DFT results

* hydroxylated α-cristobalite SiO2(101) (single silanols, 4.9 OH/nm²), C atom (in C4H11O3Si; bonded to 2 H, O and C; one of 2 alike) of the adsorbed product of the step O-Si(OEt)3* + H2O → O-Si(OH)(OEt)2* + EtOH (earlier: Si(OEt)4 binds at O-H and loses OEt as EtOH), coverage 0.61 per nm²: PBEsol ΔSCF on r²SCAN+rVV10 geometries (remark: its lab check passed, but had no case like this; the product may have lower forms) C 1s XPS binding energy referred to the vacuum level of the surface before adsorption and calibrated to a single measured peak 292.12 eV